Calculated properties

formula  space group  case  functional  remark  result
aluminium telluride (Al$_2$Te$_3$)  I4$_1$md, No. 109  -  MACE-MPA-0 (machine-learned potential)  -  volume per atom 36.3 Å³/atom
Ti2MoGe2Si4  C222  +1.5% biaxial strain in the (100) plane, other dimensions held  PET-OMAD-S (machine-learned potential)  -  total energy per atom referenced to zero strain 7.183 meV/atom; mean in-plane normal stress in the tension-positive convention 5.289 GPa
TiAuF$_6$ (titanium gold fluoride)  Fm$\bar{3}$m, No. 225  -  PET-MAD-S 1.6 (machine-learned potential)  -  elastic modulus C$_{11}$ -135.5 GPa; elastic modulus C$_{12}$ 174.8 GPa; elastic modulus C$_{44}$ -3.50 GPa
CsRbCdNiF6  F-43m  spins alternating (001) planes  HSE06  doubtful: it includes the strain energy of another functional's geometry  energy with respect to the ferromagnetically initialized state -1.99 meV per Ni atom